DFT results

- TiV2MoO6 (R3): DFT (r2SCAN) (remark: doubtful) magnetization M 0.20 μB per atom
- Ca6In2O (Fm-3m), -1% biaxial strain in the (110) plane: PBEsol+D3(BJ) D(E) averaged from about 0.2 eV below to about 0.2 eV above EF 1.061 states/eV per atom
- Pd5Ni (P-62m): MS-PBEl calculated band gap Eg 0.00 eV
- YScC3N6 (Cm): TASK median optical transition energy 7.618 eV
- Kr (Fm-3m), at 4 GPa: HSE06+D3 bulk elastic modulus 20 GPa [experimental value: Kr (fcc, Fm-3m) at ambient pressure: bulk modulus 3.61 GPa (low temperature)]
- CdGeTeO6 (P-31m), -1.5% biaxial strain in the (0001) plane: HSE06+D3(BJ) calculated band gap Eg 0.00 eV
- Tl4C2SeS5 (C2): DFT (PBEsol) formation energy -0.04 eV atom⁻¹
- Mg3PdAu5Zn3 (Imm2): hybrid DFT (HSE06) volume per atom 16.4 Å^3/atom